Computed values

InPSZn (R3m); a calculation of effective masses (r²SCAN on HSE06's structure, without spin-orbit coupling); lowest hole effective mass in any crystal direction 0.35 mₑ; highest hole effective mass in any crystal direction 2.48 mₑ; energy separation between the highest and second-highest valence bands at the VBM k-point 0.00 eV; minimum CB to CB+1 separation ΔE_min around the CBM 1.18 eV; minimum energy spacing between the highest and second-highest valence bands near the band edge 0.00 eV; larger of mean me* and mean mh* at the r²SCAN level 0.48 mₑ
AgCdN3O6 (C2); DFT-r2SCAN; ρ_calc 3.57 g/cm³; E_coh per atom 3.53 eV atom⁻¹
SrInCl3 (Cmc21); r²SCAN+rVV10 with independent particles and HSE06's gap, where absorption reaches 1 per μm (remark: by direct transitions alone, 0.38 eV above the indirect gap); threshold energy hν for an absorption coefficient of 1 per micron 4.30 eV
Ba4AcSbTe4 (I4/mmm); r²SCAN+rVV10; magnetic moment per atom 0.00 μ_B/atom